Computed values

crystal; space group; system; theory; density of states within about 0.4 eV of the Fermi level [states/eV per atom]; energy relative to the unstrained cell [meV/atom]; mean in-plane stress, positive in tension [GPa]
In2Rh8TiHf5; P2/m; (100)-plane biaxial strain: -1.2%; DFT (r2SCAN); 0.672; 3.974; -3.121